First-principles data

Crystal	Space group	Case	Theory	Remark	Result
Al	-	slab model of the (0001) surface, roughly 14 Å in thickness, outermost Al sites occupied by Ti	PBEsol+SOC	-	density of states within about 0.2 eV of the Fermi energy 0.951 states/eV per atom; largest on-site spin moment 0.531 μB; maximum magnitude of the site-projected orbital moment 0.007 μB
Sc6SiS5	C2/m, #12	(010) surface, 5.5-Å-thick slab	r²SCAN	-	density of states within about 0.2 eV of the Fermi energy 0.370 states/eV per atom
LaCu2	I41/amd, #141	-	r2SCAN+SOC	-	density of states within about 0.2 eV of the Fermi energy 0.622 states/eV per atom
Ba3Ag5	Cmcm, #63	(110) surface, 8.9-Å-thick slab	GAM	-	density of states within about 0.2 eV of the Fermi energy 0.627 states/eV per atom
Fe5WSi4	-	(110) film, about 8 Å thick (on the ordered crystal's own axes), with Os for the outermost Fe	r²SCAN	-	density of states within about 0.2 eV of the Fermi energy 0.512 states/eV per atom
Rh5Zn	P4/mmm, #123	-	GGA-PBEsol	-	density of states within about 0.2 eV of the Fermi energy 1.221 states/eV per atom; modulus of rigidity (Hill average) 131.5 GPa; Hill-averaged Young's modulus 336.5 GPa; C11 461.5 GPa; C12 124.9 GPa; C13 194.7 GPa
VMo3	Immm, #71	-	HSE12s	-	density of states within about 0.2 eV of the Fermi energy 0.395 states/eV per atom; mean carrier speed at the Fermi energy 7.902 10⁵ m/s
VIrGa	-	slab model of the (10-10) surface, approximately 12 Å thick, indexed in the ordered unit cell, with Si on the outermost Ga sites	GGA-PBEsol	-	density of states within about 0.2 eV of the Fermi energy 0.756 states/eV per atom; DOS spin polarization near E_F 6.59 %; largest on-site spin moment 1.435 μB
MgTaNi2	P4/mmm	(110) surface, 6.5 Å film	GGA-PBEsol	-	density of states within about 0.2 eV of the Fermi energy 0.699 states/eV per atom
Sc2HfPd3Ge3	Amm2	(010) surface, 5.8 Å film	r2SCAN+D3(BJ)	-	density of states within about 0.2 eV of the Fermi energy 0.570 states/eV per atom
Fe2CuAl3	-	slab model of the (110) surface, with a thickness of about 8 Å	r²SCAN	-	density of states within about 0.2 eV of the Fermi energy 0.479 states/eV per atom; DOS spin polarization near E_F -39.93 %; largest on-site spin moment 2.625 μB
Ti3Fe2Al	P4/mmm, #123	(101) surface, 8.3-Å-thick slab	MS0	-	density of states within about 0.2 eV of the Fermi energy 0.509 states/eV per atom
Ta2Mo	P4/nmm, #129	(001) surface, 9.8-Å-thick slab	r²SCAN	-	density of states within about 0.2 eV of the Fermi energy 1.051 states/eV per atom
Au5Zn4Ge	P4/mmm, #123	(101) surface, 12.5-Å-thick slab	vdW-DF	-	density of states within about 0.2 eV of the Fermi energy 0.248 states/eV per atom
MgAg2Cu	I-4m2, #119	(100) surface, 5.9-Å-thick slab	v2-sregTM	-	density of states within about 0.2 eV of the Fermi energy 0.381 states/eV per atom
LaAuAs	P3m1, #156	(11-20) surface, 6.6-Å-thick slab	HSE06	-	density of states within about 0.2 eV of the Fermi energy 0.338 states/eV per atom
HfMoGe	Pnma	(001) surface, 4.1 Å film	HSE06	-	density of states within about 0.2 eV of the Fermi energy 0.681 states/eV per atom
NbPt	-	slab model of the (100) surface, roughly 9 Å in thickness, outermost Nb sites occupied by V	SCAN+rVV10	-	density of states within about 0.2 eV of the Fermi energy 0.897 states/eV per atom; DOS spin polarization near E_F -5.15 %; largest on-site spin moment 1.768 μB
W5Mo3	R32, #155	(10-10) surface, 4.1-Å-thick slab	r²SCAN	-	density of states within about 0.2 eV of the Fermi energy 0.969 states/eV per atom
HfZr2Zn3	P4/mmm, #123	(110) surface, 4.6-Å-thick slab	AM05	doubtful: the cell's symmetry or starting geometry may have kept it from a lower structure	density of states within about 0.2 eV of the Fermi energy 1.482 states/eV per atom
Co3Ni	I4/mmm	(100) surface, 3.5 Å film	HSE06	-	density of states within about 0.2 eV of the Fermi energy 0.204 states/eV per atom; largest on-site spin moment 2.131 μB
CeNi2P2	I4/mmm, #139	-	GGA-PBEsol	-	density of states within about 0.2 eV of the Fermi energy 1.048 states/eV per atom
CaPdZn2Ge	Imm2	(100) surface, 8.3 Å film	r²SCAN	doubtful	density of states within about 0.2 eV of the Fermi energy 0.357 states/eV per atom
CaSc2Zn9	C2/m, #12	(100) surface, 12.8-Å-thick slab	HISS	-	density of states within about 0.2 eV of the Fermi energy 0.397 states/eV per atom